CuBe in Pm-3m, in tension along [110], other stresses relaxed
functional: r²SCAN
remark: past the first instability in r2SCAN
true tensile stress (at 22.5% tensile strain): 31.6 GPa
true tensile stress (at 25% tensile strain): 30.6 GPa

tungsten (W) in Im-3m, periodically ordered alloy containing 1 Re_W per 16 W lattice sites, neutral W15Re supercell, space group Pm-3m, uniaxial tension along [100], transverse stresses relaxed
functional: r²SCAN
true tensile stress (at 13.6% tensile strain): 31.0 GPa
true tensile stress (at 15% tensile strain): 30.7 GPa
true tensile stress (at 17.5% tensile strain): 29.2 GPa

Co in P63/mmc, in uniaxial strain normal to (11-20), lateral lattice held
functional: GGA-PBEsol
remark: past the first instability in PBEsol
true tensile stress (at 48% tensile strain): 34.5 GPa
true tensile stress (at 49.5% tensile strain): 34.6 GPa
true tensile stress (at 50.2% tensile strain): 34.7 GPa
true tensile stress (at 51% tensile strain): 34.6 GPa
true tensile stress (at 54% tensile strain): 34.7 GPa
true tensile stress (at 57% tensile strain): 34.5 GPa

molybdenum (Mo) in Im-3m, periodically ordered alloy containing 1 Pd_Mo per 16 Mo lattice sites, neutral Mo15Pd supercell, space group Pm-3m, uniaxial tension along [100], transverse stresses relaxed
functional: r²SCAN
true tensile stress (at 12.5% tensile strain): 23.4 GPa
true tensile stress (at 15% tensile strain): 22.3 GPa

CoSi in P213, B20 structure, in tension along [111], other stresses relaxed
functional: GGA-PBEsol
true tensile stress (at 1% tensile strain): 3.18 GPa
true tensile stress (at 2.5% tensile strain): 7.61 GPa
true tensile stress (at 5% tensile strain): 14.0 GPa
true tensile stress (at 7.5% tensile strain): 19.3 GPa
true tensile stress (at 10% tensile strain): 23.5 GPa
true tensile stress (at 12.5% tensile strain): 26.7 GPa

zinc telluride (ZnTe) in F-43m, under uniaxial tension along [100], all other stress components relaxed
functional: GGA-PBEsol
true tensile stress (at 1% tensile strain): 0.44 GPa
true tensile stress (at 2.5% tensile strain): 1.12 GPa
true tensile stress (at 5% tensile strain): 2.32 GPa
true tensile stress (at 7.5% tensile strain): 3.60 GPa
true tensile stress (at 10% tensile strain): 4.93 GPa
true tensile stress (at 12.5% tensile strain): 6.26 GPa

AlN in F-43m, in tension along [100], other stresses relaxed
functional: GGA-PBEsol
remark: past the first instability in r2SCAN
true tensile stress (at 22.5% tensile strain): 59.0 GPa
true tensile stress (at 25% tensile strain): 65.3 GPa
true tensile stress (at 27.5% tensile strain): 71.2 GPa
true tensile stress (at 30% tensile strain): 76.3 GPa
true tensile stress (at 32.5% tensile strain): 80.6 GPa
true tensile stress (at 35% tensile strain): 84.2 GPa

equiatomic iron-cobalt (CoFe) in Pm-3m, under uniaxial tension along [100], all other stress components relaxed
functional: GGA-PBEsol
true tensile stress (at 1% tensile strain): 1.57 GPa
true tensile stress (at 2.5% tensile strain): 3.65 GPa
true tensile stress (at 5% tensile strain): 6.65 GPa
true tensile stress (at 7.5% tensile strain): 8.79 GPa
true tensile stress (at 10% tensile strain): 10.1 GPa
true tensile stress (at 11.2% tensile strain): 10.3 GPa